Calculated properties

Crystal; Space group; Case; Method; Remark; Result
boron nitride (BN); F-43m; Ir at the B position (IrB); DFT-HSE06; a charge may not be stable; lower limit of the stable charge states -2 e
intermediate of the gas-phase ligand exchange Ru(acac)2(CO)2 + BH3 → RuH(acac)(CO)2 + BH2OC(CH3)(CHC(CH3)(O)); -; "singlet, with both the old and the new bonds; acac: acetylacetonate"; ωB97X-D3(BJ); -; "distance between the Ru and O atoms whose bond is broken in the reaction 2.09 angstrom; Ru–O Mayer BO (bond cleaved in the reaction) 0.35; distance between the B and H atoms whose bond is broken in the reaction 1.34 angstrom; B–H Mayer BO (bond cleaved in the reaction) 0.48; r_Ru–H (bond formed during the reaction) 1.67 angstrom; ruthenium-hydrogen bond order from Mayer analysis for the bond that the reaction forms 0.47"